- ThSc2RbTe2 [P4/mmm]: DFT-r2SCAN enthalpy of formation -0.94 eV atom⁻¹
- spinel magnesium scandium selenide: DFT-r2SCAN enthalpy of formation -1.83 eV atom⁻¹
- MoAgO3 [F-43m]: DFT-r2SCAN enthalpy of formation -1.48 eV atom⁻¹
- InBrF2 [I4_1/amd]: r2SCAN+rVV10 enthalpy of formation -2.19 eV atom⁻¹
- wurtzite-stannite SnHgAg2S4: r2SCAN+rVV10 enthalpy of formation -0.29 eV atom⁻¹
- O1-cobalt(IV) oxide: DFT-r2SCAN enthalpy of formation -1.00 eV atom⁻¹
- ZrZnK2Se4 [Pmn2_1]: r2SCAN+rVV10 enthalpy of formation -1.37 eV atom⁻¹
- Ga9Mg3As11 [R3m]: DFT-r2SCAN enthalpy of formation -0.48 eV atom⁻¹
- TiInB [Cmcm]: DFT-r2SCAN enthalpy of formation -0.53 eV atom⁻¹
- GeSi7 [Pmma]: DFT-r2SCAN enthalpy of formation 0.00 eV atom⁻¹
- Ga13Cu2Ni4Co18Fe10Nb [Pm]: DFT-r2SCAN enthalpy of formation -0.22 eV atom⁻¹
- Sc2Ge3Br12 [P31m], spin-unpolarized: r2SCAN+rVV10 enthalpy of formation -1.21 eV atom⁻¹
- PtAgF6 [P-1]: DFT-r2SCAN enthalpy of formation -1.47 eV atom⁻¹
- RhNdO3 [Pnma]: r2SCAN+rVV10 enthalpy of formation -2.39 eV atom⁻¹
- Nb2Mg3O8 [C2/m]: DFT-r2SCAN enthalpy of formation -2.95 eV atom⁻¹
- Ir2MgGe [Fm-3m]: DFT-r2SCAN enthalpy of formation -0.36 eV atom⁻¹